Simulation summary

| Formula | Symmetry | Method | Result |
|---|---|---|---|
| orthorhombic CaBi₂Ta₂O₉ | - | r2SCAN | bismuth 6s occupation number per atom 1.8; DOS-weighted average of E − E_VBM over occupied Bi 6s states -7.75 eV; bismuth 6p occupation number per atom 1.3; DOS-weighted average of E − E_VBM over occupied Bi 6p states -3.14 eV; tantalum 5d occupation number per atom 2.3; DOS-weighted average of E − E_VBM over occupied Ta 5d states -3.76 eV |
| monoclinic Ag2 Sc1 Te3 | P2₁/m | r2SCAN+rVV10 | tellurium 5p occupation number per atom 4.5; E_F-referenced center of mass of the occupied Te 5p partial DOS -2.05 eV |
| Ba2ErSbO6 | Fm-3m | r2SCAN | antimony 5p occupation number per atom 1.1; DOS-weighted average of E − E_VBM over occupied Sb 5p states -4.06 eV; oxygen 2p occupation number per atom 5.1; DOS-weighted average of E − E_VBM over occupied O 2p states -1.68 eV |
| monoclinic As8 Fe3 Ni1 | P2/m | r2SCAN | iron 3d occupation number per atom 7.0; E_F-referenced center of mass of the occupied Fe 3d partial DOS -1.89 eV; nickel 3d occupation number per atom 8.8; E_F-referenced center of mass of the occupied Ni 3d partial DOS -2.73 eV; arsenic 4s occupation number per atom 1.7; E_F-referenced center of mass of the occupied As 4s partial DOS -11.15 eV |
| Nb6IrSn | Pm-3 | r2SCAN | tin 5p occupation number per atom 2.8; E_F-referenced center of mass of the occupied Sn 5p partial DOS -3.73 eV |
| cubic Ga1 Rh1 | P2₁3 | r2SCAN | rhodium 4d occupation number per atom 8.4; E_F-referenced center of mass of the occupied Rh 4d partial DOS -2.61 eV; gallium 4s occupation number per atom 1.0; E_F-referenced center of mass of the occupied Ga 4s partial DOS -7.19 eV; gallium 4p occupation number per atom 2.0; E_F-referenced center of mass of the occupied Ga 4p partial DOS -4.11 eV |
| cubic Bi1 Pd1 Sn1 | F4̄3m | r2SCAN+rVV10 | palladium 4d occupation number per atom 9.3; E_F-referenced center of mass of the occupied Pd 4d partial DOS -3.40 eV; tin 5s occupation number per atom 1.6; E_F-referenced center of mass of the occupied Sn 5s partial DOS -6.95 eV; tin 5p occupation number per atom 2.4; E_F-referenced center of mass of the occupied Sn 5p partial DOS -3.11 eV |
| orthorhombic Ga2 Y1 Zn3 | Immm | r2SCAN | gallium 4p occupation number per atom 3.1; E_F-referenced center of mass of the occupied Ga 4p partial DOS -3.27 eV |
| tetragonal Cu2 La1 Sc1 | P4/mmm | r2SCAN | copper 3d occupation number per atom 9.7; E_F-referenced center of mass of the occupied Cu 3d partial DOS -3.21 eV |
| ScHfRhIr | F-43m | r2SCAN | iridium 5d occupation number per atom 8.0; E_F-referenced center of mass of the occupied Ir 5d partial DOS -3.57 eV |
| triclinic C₆H₁₂Cl₂HgN₄O₃ | P1̄ | r2SCAN+rVV10 | mercury 5d occupation number per atom 9.9; DOS-weighted average of E − E_VBM over occupied Hg 5d states -5.32 eV; carbon 2p occupation number per atom 2.4; DOS-weighted average of E − E_VBM over occupied C 2p states -5.81 eV; oxygen 2p occupation number per atom 4.7; DOS-weighted average of E − E_VBM over occupied O 2p states -3.21 eV |
| rhombohedral Hf1 Na2 O12 Te3 | R3̄m | r2SCAN | hafnium 5d occupation number per atom 1.7; DOS-weighted average of E − E_VBM over occupied Hf 5d states -3.07 eV; tellurium 5s occupation number per atom 0.7; DOS-weighted average of E − E_VBM over occupied Te 5s states -9.69 eV; tellurium 5p occupation number per atom 1.2; DOS-weighted average of E − E_VBM over occupied Te 5p states -5.60 eV |
| NbMnRuRh | F-43m | r2SCAN | rhodium 4d occupation number per atom 8.3; E_F-referenced center of mass of the occupied Rh 4d partial DOS -3.48 eV |
| α-Cu₂P₂O₇ | C2/c | r2SCAN | copper 3d occupation number per atom 9.2; DOS-weighted average of E − E_VBM over occupied Cu 3d states -1.80 eV; phosphorus 3p occupation number per atom 1.1; DOS-weighted average of E − E_VBM over occupied P 3p states -6.30 eV; oxygen 2p occupation number per atom 5.1; DOS-weighted average of E − E_VBM over occupied O 2p states -3.92 eV |
| hexagonal Bi3 Pt3 Sr1 | P6₃/m | r2SCAN+rVV10 | platinum 5d occupation number per atom 9.2; E_F-referenced center of mass of the occupied Pt 5d partial DOS -3.12 eV; bismuth 6s occupation number per atom 1.9; E_F-referenced center of mass of the occupied Bi 6s partial DOS -11.03 eV; bismuth 6p occupation number per atom 3.2; E_F-referenced center of mass of the occupied Bi 6p partial DOS -3.33 eV |
| tetragonal Ba5 Ca4 | I4/mmm | r2SCAN | barium 5p occupation number per atom 6.0; E_F-referenced center of mass of the occupied Ba 5p partial DOS -14.64 eV |
| MgNbPd4 | C2/m | r2SCAN | niobium 4d occupation number per atom 4.0; E_F-referenced center of mass of the occupied Nb 4d partial DOS -2.57 eV; palladium 4d occupation number per atom 9.4; E_F-referenced center of mass of the occupied Pd 4d partial DOS -3.02 eV |
| LiCaTiF6 | Cc | r2SCAN+U | titanium 3d occupation number per atom 1.9; DOS-weighted average of E − E_VBM over occupied Ti 3d states -3.69 eV; fluorine 2p occupation number per atom 5.7; DOS-weighted average of E − E_VBM over occupied F 2p states -5.72 eV |
| cubic Cu6 Se8 V1 W1 | F4̄3m | r2SCAN | selenium 4p occupation number per atom 4.6; DOS-weighted average of E − E_VBM over occupied Se 4p states -4.42 eV |
| triclinic Ca1 F6 Nb1 | P1̄ | r2SCAN | niobium 4d occupation number per atom 2.5; DOS-weighted average of E − E_VBM over occupied Nb 4d states -5.80 eV; fluorine 2p occupation number per atom 5.6; DOS-weighted average of E − E_VBM over occupied F 2p states -6.64 eV |
| orthorhombic Au2 Mg3 Zr1 | Pmc2₁ | r2SCAN | zirconium 4d occupation number per atom 3.4; E_F-referenced center of mass of the occupied Zr 4d partial DOS -1.85 eV; gold 5d occupation number per atom 9.7; E_F-referenced center of mass of the occupied Au 5d partial DOS -5.18 eV |
| orthorhombic Ca1 Cl3 Tl1 | Cmcm | r2SCAN+rVV10 | thallium 6s occupation number per atom 1.9; DOS-weighted average of E − E_VBM over occupied Tl 6s states -2.74 eV; thallium 6p occupation number per atom 0.8; chlorine 3p occupation number per atom 5.7; DOS-weighted average of E − E_VBM over occupied Cl 3p states -1.69 eV |
| monoclinic Ca2 Ir2 Sn3 Zn1 | Cm | r2SCAN | iridium 5d occupation number per atom 8.4; E_F-referenced center of mass of the occupied Ir 5d partial DOS -2.51 eV; zinc 3d occupation number per atom 10; E_F-referenced center of mass of the occupied Zn 3d partial DOS -7.11 eV; tin 5s occupation number per atom 1.5; E_F-referenced center of mass of the occupied Sn 5s partial DOS -7.74 eV |
| orthorhombic Ge1 Ir1 Sc1 | Pnma | r2SCAN | scandium 3d occupation number per atom 1.9; E_F-referenced center of mass of the occupied Sc 3d partial DOS -2.36 eV; iridium 5d occupation number per atom 8.1; E_F-referenced center of mass of the occupied Ir 5d partial DOS -3.17 eV; germanium 4s occupation number per atom 1.4; E_F-referenced center of mass of the occupied Ge 4s partial DOS -9.72 eV |
| orthorhombic Ag2 La3 Si4 Zn2 | Immm | r2SCAN | lanthanum 5d occupation number per atom 2.4; E_F-referenced center of mass of the occupied La 5d partial DOS -2.20 eV; lanthanum 4f occupation number per atom 0.1; E_F-referenced center of mass of the occupied La 4f partial DOS -1.84 eV; silver 4d occupation number per atom 9.7; E_F-referenced center of mass of the occupied Ag 4d partial DOS -5.28 eV |
| orthorhombic Al1 Mn1 V2 | Immm | r2SCAN | vanadium 3d occupation number per atom 4.0; E_F-referenced center of mass of the occupied V 3d partial DOS -1.31 eV; manganese 3d occupation number per atom 5.8; E_F-referenced center of mass of the occupied Mn 3d partial DOS -2.17 eV; aluminum 3p occupation number per atom 2.6; E_F-referenced center of mass of the occupied Al 3p partial DOS -2.84 eV |
| orthorhombic Ba3 Pt2 Zn9 | Immm | r2SCAN | barium 5p occupation number per atom 6.0; E_F-referenced center of mass of the occupied Ba 5p partial DOS -13.97 eV; platinum 5d occupation number per atom 9.4; E_F-referenced center of mass of the occupied Pt 5d partial DOS -3.02 eV; zinc 3d occupation number per atom 10; E_F-referenced center of mass of the occupied Zn 3d partial DOS -7.45 eV |
| RbBeVO4 | Pna21 | r2SCAN | rubidium 4p occupation number per atom 6.0; DOS-weighted average of E − E_VBM over occupied Rb 4p states -8.50 eV; vanadium 3d occupation number per atom 3.0; DOS-weighted average of E − E_VBM over occupied V 3d states -3.00 eV; oxygen 2p occupation number per atom 4.9; DOS-weighted average of E − E_VBM over occupied O 2p states -1.96 eV |
| monoclinic C₈H₂₀N₁₀Ni | P2₁/c | r2SCAN+rVV10 | hydrogen 1s occupation number per atom 0.6; DOS-weighted average of E − E_VBM over occupied H 1s states -7.17 eV |
| monoclinic Bi1 C4 Ti8 | C2/m | r2SCAN | titanium 3d occupation number per atom 2.9; E_F-referenced center of mass of the occupied Ti 3d partial DOS -2.09 eV; carbon 2p occupation number per atom 3.4; E_F-referenced center of mass of the occupied C 2p partial DOS -3.53 eV; bismuth 6s occupation number per atom 1.7; E_F-referenced center of mass of the occupied Bi 6s partial DOS -11.87 eV |
| trigonal K1 Nb2 O8 Pa1 | P3̄m1 | r2SCAN | potassium 3p occupation number per atom 6.0; DOS-weighted average of E − E_VBM over occupied K 3p states -11.07 eV; protactinium 6d occupation number per atom 1.6; DOS-weighted average of E − E_VBM over occupied Pa 6d states -2.85 eV; protactinium 5f occupation number per atom 1.5; DOS-weighted average of E − E_VBM over occupied Pa 5f states -1.79 eV |
| trigonal Hf1 N3 Sc2 | P3̄m1 | r2SCAN | scandium 3d occupation number per atom 1.5; E_F-referenced center of mass of the occupied Sc 3d partial DOS -4.07 eV; hafnium 5d occupation number per atom 2.2; E_F-referenced center of mass of the occupied Hf 5d partial DOS -4.90 eV; nitrogen 2p occupation number per atom 4.2; E_F-referenced center of mass of the occupied N 2p partial DOS -4.64 eV |